crystal; space group; case; functional; remark; result
HfTa2MoC3; R3m; Pb substituting for Ta (site 1 of 2), 1 in 8; r²SCAN; -; density of states within about 0.4 eV of the Fermi energy 0.226 states/eV per atom
antifluorite Br₆IrK₂; -; neutral vacant Br site (Va(Br)), supercell of 36 atoms; HSE; -; density of states within about 0.4 eV of the Fermi energy 0.687 states/eV per atom
triclinic Al₅As₆In; P1, triclinic; neutral Al-on-As antisite (Al(As)) (site 3 of 3), supercell of 36 atoms; r²SCAN; -; "theoretical largest energy gap near the Fermi level 0.601 eV; theoretical E_LUMO − E_HOMO 0.163 eV"
AuPd₆Zn₂; -; (010)-oriented slab, thickness ≈ 11 Å, indexed as {001} in the underlying tetragonal cell, Ni substituted for the outermost Pd; r²SCAN; -; "density of states within about 0.2 eV of the Fermi energy 0.703 states/eV per atom; DOS spin polarization near EF -50.10 %; maximum spin magnetic moment on a single atom 0.972 μ_B"
rhombohedral Al₃Hf₂Ru; R3̄m, rhombohedral; -; r²SCAN; -; "unit-cell parameter a 5.223 angstrom; c lattice constant 12.70 angstrom"
orthorhombic Al₅Ga₃P₈; Amm2, orthorhombic; -; SOGGA; -; "theoretical largest energy gap near the Fermi level 1.381 eV; theoretical E_LUMO − E_HOMO 1.381 eV"
CsCdBr2Cl; P4/mmm; -; PET-OMAD-S (machine-learned potential); doubtful: the cell and its end members may not have kept one structure; energy relative to the composition-weighted average of CsCdCl₃ and CsCdBr₃ in their Pm3̄m forms 4.144 meV/atom
Li2ZnSiSeSTe2; P1; -; WC; -; energy relative to the composition-weighted average of Li₂ZnSiSe₂Te₂ and Li₂ZnSiS₂Te₂ in their C2 forms 1.301 meV/atom
trigonal BeSeTeZn; P3m1, trigonal; -; MACE-MPA-0 (machine-learned potential); -; atomic volume 23 Å³ per atom
monoclinic Ag₃O₈PdSc₃; C2/m, monoclinic; -; GW (G₀W₀@r2SCAN); -; "theoretical largest energy gap near the Fermi level 2.510 eV; theoretical E_LUMO − E_HOMO 2.510 eV"
monoclinic C₄HfMoNb₂ (010); C2/m, monoclinic; t_film = 6.3 Å; HSE12s; doubtful: it includes the strain energy of another functional's geometry; surface energy γ 3.2 J/m²
orthorhombic BaCuOS; Pmmm, orthorhombic; -; r²SCAN; -; atomic volume 20 Å³ per atom